Calculated properties

formula & space group & case & theory & remark & result \\
\hline
ilmenite-type MgGeO3 & R-3 & (10-11) surface, 8.2 Å film & vdW-DF-cx & - & E$_{vac}$ − E$_{VBM}$ 5.97 eV \\
rhombohedral V$_{2}$Te$_{3}$ & R-3, no. 148 & - & DFT-r2SCAN & not the ground state & volume 25.3 Å³ per atom \\
tetragonal HfSnO$_{4}$ & I4$_{1}$/amd, no. 141 & - & DFT-HSE06 & - & electron band mass 0.39 m_0 \\
orthorhombic Y$_{3}$ZnN & Pnma, no. 62 & Cu incorporated on the Zn sublattice (CuZn), substituted fraction x = 1/8 & DFT-r2SCAN & - & substitution energy 0.57 eV \\